Simulation summary

| compound | space group | functional | remark | enthalpy of formation [eV atom⁻¹] |
|---|---|---|---|---|
| Ag2GeSTe2 | Cmc2_1 | LDA | - | -0.01 |
| Hf3NbNi2 | Fmm2 | OFR2 | - | -0.31 |
| Ta6Ge2P | P-62m | r2SCAN-L | doubtful: it includes the strain energy of another functional's geometry | -0.38 |
| ordered Sc2Hf0.5Zr0.5N2 | C2/m | LDA | doubtful: it includes the strain energy of another functional's geometry | -1.84 |
| SrMg2Ag4 | I4/mmm | LDA | - | -0.26 |
| diyttrium carbide | Cmcm | WC | doubtful: it includes the strain energy of another functional's geometry | -0.26 |
| Ru4Sc2BCSi2 | Amm2 | r²SCAN | - | -0.60 |
| Ta3Mo3Sb2 | R32 | r2SCAN+SOC | - | -0.10 |